Computed values

Ru(cyclo[CCHCHCHCH])Cp adsorbed on Al-terminated RuAl(100) was studied in rev-vdW-DF2, where its shortest Ru–Al bond length between adsorbate and surface equals 2.60 Å, its shortest Ru_ads–Ru_surf distance equals 3.11 Å, its shortest C–Al bond length between adsorbate and surface equals 2.04 Å, its max. Ru-C bond length (adsorbate) equals 2.25 Å and its longest C–C bond in the adsorbed species equals 1.45 Å.